Ag-for-Si substitution at the (110) twin interface in MnP-type NiSi, substituting for Si 3.3 Å from the boundary plane, one solute atom per 0.68 nm²
functional: r2SCAN
remark: not checked against measurements
segregation energy from a substitutional site in bulk NiSi (negative if bound): 0.02 eV